Simulation summary

gas-phase reaction MoO2(iPr-amd)2 + H2 → MoO2H(iPr-amd) + HiPr-amd, iPr-amd: N,N'-diisopropylacetamidinato by transition-state theory on PBE0-D3(BJ) (remark: not checked against measurements) -> log10 of the pseudo-first-order rate coefficient (s⁻¹) at 200 °C under 100 Pa of the co-reactant -10.8, log10 of the pseudo-first-order rate coefficient (s⁻¹) at 300 °C under 100 Pa of the co-reactant -8.3, log10 of the pseudo-first-order rate coefficient (s⁻¹) at 400 °C under 100 Pa of the co-reactant -6.6
amorphous InGaZnO4 cooled from the melt at 270 K/ps, O atom (bonded to 3 Ga at 1.78 to 1.96 Å), melt-quench model no. 7, without defects by r2SCAN with semicore states (remark: such values missed their lab check; a learned potential made the glass) -> ¹⁷O quadrupolar coupling constant C_Q 4.76 MHz
an isolated pair of neutral Ru and Xe atoms, lowest electronic state found, relative to the separate atoms by scalar-relativistic Hartree-Fock (remark: not checked against measurements) -> pair potential V(r) at r = 2.4 Å 1.929 eV, pair potential V(r) at r = 2.6 Å 1.091 eV, pair potential V(r) at r = 2.8 Å 0.661 eV, pair potential V(r) at r = 3 Å 0.426 eV, pair potential V(r) at r = 3.25 Å 0.261 eV
a parallel bilayer of H-MoTe2 in AbA BcB stacking, at +2% biaxial strain, sites lettered from the bottom, anions in capitals by r2SCAN+rVV10 (remark: not checked against measurements) -> interlayer separation measured between the facing planes of atoms 3.521 Å, electrostatic potential offset between vacuum plateaus (top minus bottom) -61.1 mV, frequency of the shearing vibration between rigid layers 15.0 cm⁻¹, interlayer breathing mode of rigid layers 23.5 cm⁻¹, valence band splitting at the K point (top two bands) 68 meV, electrostatic potential offset Δφ of the upper layer relative to the lower (averaged over atomic positions) -58.8 mV
polar orthorhombic (Pca21) HfO2 with Lu on 12.5% of the cation sites and compensating vacancies on 3.12% of the O sites, stress-free, one quasi-random Hf28Lu4O62 cell by DFT (PBEsol) -> average low-frequency dielectric constant at constant strain 23.6, ε11^S (static, a = long axis) 20.1, static relative permittivity εr along the b axis at constant strain 23.7, static relative permittivity εr along the polar c-axis at constant strain 27.0
alpha-quartz silica, defect pair of an arsenic dopant on a silicon site and an oxygen vacancy, charge 0, spin 1/2, about C1 symmetry, nucleus: O with 2 Si at 1.62 to 1.63 Å, 1.63 Å from the atom with the most spin by hybrid DFT (HSE06) -> isotropic ¹⁷O hyperfine constant A_iso -71.4 MHz, axial component of the ¹⁷O hyperfine tensor, (A∥ − A_iso)/2 -5.76 MHz, e²qQ/h for ¹⁷O -5.54 MHz, EFG asymmetry (Vxx − Vyy)/Vzz 0.11, Voronoi spin population of the atom 0.040 electrons, l = 0 projected spin population in the atom's PAW sphere 0.008 electrons
a-GaZnO (Ga:Zn = 5:1), Ga atom (bonded to 4 O; 3.70 Å from the defect) at an O vacancy holding one H (charge -1; as H on metal; the missing O was bonded to 3 Ga; nearest metals Ga at 1.5 Å, Ga at 1.7 Å, Ga at 1.9 Å, Ga at 3.3 Å and Ga at 3.5 Å) by DFT (r2SCAN) (remark: not checked against measurements; a learned potential made the glass; metals trap two of the electrons, and in HSE06 such forms are almost never as stable as charge +1; without the cell's charged background, about 0.2 eV higher per unit of positive charge; with the core hole its sign may differ) -> Ga 1s binding energy shift in the initial-state approximation, relative to the Ga mean in the pristine film 0.21 eV, defect-induced initial-state shift in the Ga 1s binding energy of the same atom -0.06 eV
interstitial-type H defect near the boundary of non-crystalline Al2O3 on non-crystalline InGaZnO4, z = 2.2 Å into a-InGaZnO4 (z = 0 at interface 2), nearest bonded atoms 1 O at q = +1 and 1 In at q = -1 by hybrid DFT (HSE06) (remark: one site in one model; one charge is only metastable; the glass itself may hold the carrier; this method missed its lab check; includes rebonding) -> 1D configuration coordinate offset ΔQ, charge states +1/-1 25.6 amu^½ Å
IrO2 (space group P42/mnm), (100) top surface, current along [001], single crystal with fully diffuse surfaces by r2SCAN + a Boltzmann size-effect model (remark: not checked against measurements; its bulk resistivity comes from a calculation that missed its lab check) -> square-wire resistivity at 295 K and 5 nm linewidth 48.3 micro-ohm cm, square-wire resistivity at 295 K and 10 nm linewidth 30.0 micro-ohm cm, square-wire resistivity at 295 K and 20 nm linewidth 20.9 micro-ohm cm
α-AlF3(01-12), six-coordinated site, ligand transfer F* + Si(CH3)4 → CH3* + SiF(CH3)3, which hands CH3 to a top Al atom (originally bonded to 6 F), 1.92 nm² supercell by RPBE//r2SCAN+rVV10 (remark: r2SCAN+rVV10 missed its lab check on barriers; a lower path may exist; the product has a lower form) -> overall barrier height with desorption, max(Ej − Ei) for state j after state i 2.61 eV
the gas-phase dissociation Co(SiH3)(CO)3 → Co(CO)3 + SiH3 by B2GP-PLYP-D3(BJ)//ωB97X-D3(BJ) (remark: not checked against measurements; the double hybrid and the other functionals disagree; spin-contaminated) -> bond dissociation energy (BDE) at 0 K 4.14 eV
H_i in a-In-Ga-O (In:Ga = 1:5), site-averaged by hybrid DFT (HSE06) (remark: a learned potential made the glass; not checked against measurements; some of its traps are shallow in r2SCAN, and may ionise in a larger cell) -> energy of a hydroxyl with two nearby trapped electrons relative to the hydride in charge state -1 -0.30 eV
F2 adsorbate on non-crystalline Al2O3 with an areal density of 7.2 OH groups per nm², non-dissociative adsorption, θ = 0.90 nm⁻² by r2SCAN+rVV10 (remark: one small patch, and a learned potential made the glass; the surface is metastable, as it has a lower form; at best metastable, as a reacted form is lower in r2SCAN+rVV10) -> E_def(surface) 0.24 eV, adsorbate contribution to the deformation energy 0.70 eV, interaction energy of the strained adsorbate and surface in the distortion/interaction analysis -1.56 eV, non-local van der Waals contribution to the adsorption energy -0.08 eV, zero-point vibrational energy difference upon adsorption 0.03 eV, harmonic wavenumber of the highest-frequency adsorbate mode 531 cm⁻¹
a-InGaO (In:Ga = 1:1), O atom (bonded to 3 In and 1 Ga; 2.65 Å from the defect) at interstitial H (charge +1; as a hydroxyl; nearest metals In at 2.7 Å, In at 2.7 Å, Ga at 2.8 Å, In at 2.8 Å and In at 2.9 Å) by LAK on r2SCAN geometries (remark: such values missed their lab check; a learned potential made the glass; includes a lasting rearrangement of the glass) -> ¹⁷O quadrupolar coupling constant C_Q -1.99 MHz
elementary step Ir(CH2CHCH2)(CO)3* + * → Ir(CO)3* + CH2CHCH2* on Ir(111) by rev-vdW-DF2 (remark: it probably has a faster way to split) -> d(Ir–C) at the transition state for the bond being cleaved 2.45 Å, abs(ν_imag) at the TS, rigid slab 137 cm⁻¹, Bader charge on the adsorbate in the transition state (net) -0.67 e, zero-point energy correction to the forward activation energy -0.08 eV
antipolar orthorhombic (Pbca) Hf0.5Zr0.5O2 doped with 9.38 cat.% Ni, charge-compensated by oxygen vacancies on 4.69% of the O sites, zero stress, one Zr15Hf14Ni3O61 special quasirandom structure (SQS) by HSE06 on r2SCAN+rVV10 geometries (remark: not checked against measurements; an electronic state is unsure) -> calculated electronic band gap (counting any defect levels) 3.9 eV
gas-phase dissociative electron attachment e⁻ + SnMe(OH) → SnMe⁻ + OH by B2GP-PLYP-D3(BJ)//ωB97X-D3(BJ) (remark: not checked against measurements) -> minimum energy thermochemically required for the reaction at 0 K 3.10 eV
vacuum-separated Hf0.5Zr0.5O2 (110) slab containing 6 cation planes and constructed from the tetragonal structure (space group P42/nmc), 3.6 x 3.6 x 5.2 Å reference cell for hkl, interleaved Hf and Zr planes, top and bottom surfaces each with 1 HCl adsorbed per 26 Å² cell by r2SCAN+rVV10 (remark: not checked against measurements; it may have no barrier to the lower form; only metastable) -> (d_1,2 − d_bulk)/d_bulk for cation planes numbered from the surface (mean over both sides of the slab) -3.5 %, (d_2,3 − d_bulk)/d_bulk for cation planes numbered from the surface (mean over both sides of the slab) 2.5 %, (d_3,4 − d_bulk)/d_bulk for cation planes numbered from the surface (mean over both sides of the slab) -0.3 %
bare Cu(111), reaction aniline → NHPh* + H* (by N-H scission), 0.88 nm² cell by optB88-vdW//r2SCAN+rVV10 (remark: r2SCAN+rVV10 missed its lab check on barriers) -> barrier height measured from the adsorbed state 1.56 eV, apparent activation energy relative to the separated reactants 0.60 eV
NiCl2(10-14) with one added NiCl2 unit, reaction Ni(NH3)* + NH3(g) → Ni(NH3)2* at the added Ni atom (originally bonded to 4 Cl), 1.44 nm² cell by ωB97M-V//r2SCAN+rVV10 (remark: not checked against measurements) -> ΔE_uptake of the ligand -1.29 eV
H2O adsorbed on Al/Rh-terminated RhAl(110) by detailed balance with unit sticking on r2SCAN+rVV10//rev-vdW-DF2 (remark: the same calculation in rev-vdW-DF2 missed its lab check on binding energies) -> lg(k_des/s⁻¹) at T = 200 °C 9.4, lg(k_des/s⁻¹) at T = 300 °C 10.3, lg(k_des/s⁻¹) at T = 400 °C 10.9
Si(111) with a monolayer of H (one on each outermost Si atom), etch step (*Si)Si(OH)3 + HCl(g) → *SiH + SiCl(OH)3(g) (HCl breaking the last Si-Si back bond), cell area 1.15 nm² by HSE06-D3(BJ)//r2SCAN+rVV10 (remark: its k-points omit Γ, so the gap may be too wide) -> E_LUMO of the reacted slab (E_vac = 0, any gas product removed) -3.42 eV
SiI2CH3* → SiICH3* + I* on the Si-terminated NbSi2(10-12) surface by harmonic transition-state theory on r2SCAN+rVV10//rev-vdW-DF2 (remark: the same calculation in rev-vdW-DF2 missed its lab check on barriers) -> log10(k1/s⁻¹), forward step, T = 200 °C 11.6, log10(k1/s⁻¹), forward step, T = 300 °C 11.8, log10(k1/s⁻¹), forward step, T = 400 °C 11.9, log₁₀(k_−1/s⁻¹), reverse step, per site with θ = 1 for each reacting adsorbate, T = 300 °C 5.7
formation of the neutral complex [Pb(HPO4)(H2O)3] from [Pb(H2O)6]²⁺ and HPO4²⁻ with release of 3 H2O in aqueous solution, ligand, in any protonation state: phosphate by LC-ωPBE-D3(BJ)/SMD//B3LYP-D4 with no outer waters (remark: the same calculation in ωB97M-V/SMD missed its lab check; the method's mean absolute error on like measurements is 8.8 log units) -> common logarithm of the equilibrium binding constant at 25 °C 16.5